Formula; Space group; Case; Method; Formation energy [eV per atom]; experiment
alpha-Ta5Si3; -; -; r2SCAN; -0.67; formation enthalpy = -74.7 kcal/mol (298 K)
Br4 Ga2 Pb1; Cmmm; -; r2SCAN+rVV10; -0.69; -
La2 Ni4 Zn5; Fmmm; -; r2SCAN; -0.32; -
HfOsGe; P-62m; -; r2SCAN; -0.66; -
perovskite CaRhO3; -; -; r2SCAN; -1.89; -
Mn1 Ni7; Fm-3m; -; r2SCAN; -0.08; -
dittmarite-type KMgPO4·H2O; -; -; r2SCAN+rVV10; -2.27; -
arsenopyrite-type RuSbTe; -; -; r2SCAN; -0.36; -
S2 Ta3; I4/mmm; -; r2SCAN+rVV10; -0.75; -
Al1 Ni1 O6 Te1; P1; -; r2SCAN+U; -1.59; -
BiSc4Te3; I4/mmm; -; r2SCAN+rVV10; -1.19; -
Ag1 Cr1 O4; P-1; -; HSE06; -0.88; -
La2 Mo1 O6; I-42m; -; r2SCAN; -3.10; -
I8 In2 Sr1; C2; -; r2SCAN+rVV10; -0.95; -
P4 S9; P2_1/m; spin polarization neglected; r2SCAN+D4; -0.20; P4 S9 (P21/c): formation enthalpy = -292 kJ/mol (298 K)
Ba2MgF6; I4/mmm; -; r2SCAN; -4.07; -